{"compound": "Ti4AuAg", "space_group": "Cmmm", "method": "DFT (PBEsol)", "B0 [GPa]": 138}
{"compound": "IrAgIn2", "space_group": "Pmmm", "method": "PET-MAD-S 1.6 (machine-learned potential)", "remark": "doubtful: it relaxed to a cell whose proportions differ from the given one's by over 8%", "B0 [GPa]": 99}
{"compound": "RuPd3Al4", "space_group": "Im-3m", "method": "DFT (PBEsol)", "B0 [GPa]": 185}
{"compound": "Bi4O4TeS", "space_group": "Cmmm", "method": "MACE-MPA-0 (machine-learned potential)", "B0 [GPa]": 88}
{"compound": "ordered In0.8Al0.2Sb", "space_group": "I-4m2", "method": "DFT (PBEsol)", "B0 [GPa]": 44}
{"compound": "TaIr", "space_group": "P4/mmm", "method": "AM05", "B0 [GPa]": 304}
{"compound": "Sn4PbGeSi2", "space_group": "I-4", "method": "DFT-LDA", "B0 [GPa]": 55}
{"compound": "Zr2RuCo3", "space_group": "R-3m", "method": "hybrid DFT (HSE06)", "B0 [GPa]": 210}
{"compound": "ZrNbCB", "space_group": "P4/mmm", "method": "DFT (PBEsol)", "B0 [GPa]": 237}
{"compound": "Mg6Bi2N", "space_group": "Fm-3m", "method": "DFT (PBEsol)", "B0 [GPa]": 52}
{"compound": "TaZrV2N4", "space_group": "Pmm2", "method": "MACE-MPA-0 (machine-learned potential)", "B0 [GPa]": 294}
{"compound": "Sr2Cu2In", "space_group": "Immm", "method": "PET-OMAD-S (machine-learned potential)", "B0 [GPa]": 41}
{"compound": "MgPtNiAl", "space_group": "F-43m", "method": "PET-OMat-S (machine-learned potential)", "B0 [GPa]": 139}
{"compound": "ordered Ga0.2Al0.8P", "space_group": "I-4", "method": "GFN1-xTB (tight binding)", "B0 [GPa]": 65}
{"compound": "ScZrSi2As2", "space_group": "P4mm", "method": "hybrid DFT (HSE06)", "B0 [GPa]": 108}
{"compound": "Mg3ZrAg4", "space_group": "P4/mmm", "method": "MACE-MPA-0 (machine-learned potential)", "B0 [GPa]": 64}
{"compound": "BaIn2Se4", "space_group": "I422", "method": "BEEF-vdW", "B0 [GPa]": 23}
{"compound": "Be4ZnSe5", "space_group": "R3m", "method": "PET-OMat-S (machine-learned potential)", "B0 [GPa]": 68}
{"compound": "Nb7Pt", "space_group": "P4/mmm", "method": "MACE-MPA-0 (machine-learned potential)", "B0 [GPa]": 201}
{"compound": "Hf4PtZn", "space_group": "P4/mmm", "method": "PET-MAD-S 1.6 (machine-learned potential)", "B0 [GPa]": 120}
{"compound": "ordered Mg0.25Cd0.5Hg0.25Se", "space_group": "Amm2", "method": "PET-OMat-S+D3(BJ) (machine-learned potential)", "B0 [GPa]": 49}
{"compound": "TiCu3", "space_group": "Pm-3m", "method": "MACE-MPA-0 (machine-learned potential)", "B0 [GPa]": 112}
{"compound": "Ca2AlSbO6", "space_group": "C2/m", "method": "DFT (PBEsol)", "B0 [GPa]": 173}
{"compound": "Zr4GaN2S", "space_group": "P-6m2", "method": "SevenNet-0 (machine-learned potential)", "B0 [GPa]": 142}
{"compound": "CaPd2Ga3", "space_group": "P6/mmm", "method": "PET-MAD-S 1.6 (machine-learned potential)", "B0 [GPa]": 89}
{"compound": "Pb3Sn2S4Se", "space_group": "R3m", "method": "PET-OMAD-S (machine-learned potential)", "B0 [GPa]": 53}
{"compound": "In4Te3N", "space_group": "Pm-3m", "method": "PET-OMAD-S (machine-learned potential)", "B0 [GPa]": 52}
{"compound": "ordered In0.25Ga0.75As0.25Sb0.75", "space_group": "R3m", "method": "DFT (PBEsol)", "B0 [GPa]": 51}
{"compound": "K2GeH6", "space_group": "Fm-3m", "method": "MACE-MPA-0 (machine-learned potential)", "B0 [GPa]": 14}
{"compound": "AgCuGa2Te3S", "space_group": "Cm", "method": "PET-MAD-S 1.6+D3(BJ) (machine-learned potential)", "B0 [GPa]": 55}
{"compound": "CdSiF6", "space_group": "Fm-3m", "method": "hybrid DFT (HSE06)", "B0 [GPa]": 81}
{"compound": "Cu2AlGaTe4", "space_group": "I-4", "method": "PBEsol+U", "B0 [GPa]": 55}